According to r²SCAN, Ag2LaYSe4 (P2/m) has a calculated band gap Eg of 1.99 eV. At the PBEsol level, CuSn2GaO4 (C2/m) shows an enthalpy of formation of -1.29 eV atom⁻¹. According to HSE06, L10 ZnPt has a frequency of the lowest Γ-point optical mode (negative values denote imaginary frequencies) of 157.3 cm⁻¹. At the MN15 level, Ga2Al2As3Sb (Cmm2) (+3% uniaxial strain parallel to [010]) shows a mean atomic volume of 24.4 Å³/atom. At the AM05 level, Sr2Au2SSeF2 (P4mm) shows a directionally averaged hole effective mass (harmonic mean) of 0.435 m_0. According to r²SCAN, TiRu2Al3 (P4/mmm) has an electrical resistivity at 300 K of 24.2 micro-ohm cm. At the PBEsol level, TiCoSi (P-62m) (+2.4% uniaxial strain parallel to [11-20]) shows a frequency of the lowest Γ-point optical mode (negative values denote imaginary frequencies) of 96.10 cm⁻¹. According to r²SCAN, Ga2TaBiO8 (Cmmm) (constrained to the Ga2TaSbO8 lattice) has a nearest-neighbor distance averaged over all atoms of 1.963 angstrom and a mean Bi-site bond distance (CN = 6) of 2.072 angstrom. According to HSE06, MgVO3 (Cmcm) has a maximum local spin moment of 0.784 μ_B. According to PBEsol, InNiVBr6 (P312) (remark: not the ground state) has an incompressibility of 17 GPa. At the r²SCAN level, YRuSi (P4/nmm) (constrained to the YNiSi lattice) shows a phonon contribution to the basal-plane electrical resistivity at 300 K of 35.23 micro-ohm cm, a phonon-limited electrical resistivity ρc at 300 K of 35.51 micro-ohm cm, a λ of 0.392 and an electron mean free path (EMFP) at 300 K of 4.262 nm. At the r²SCAN level, CsNaZnS2 (I-4m2) shows an enthalpy of formation of -1.15 eV atom⁻¹.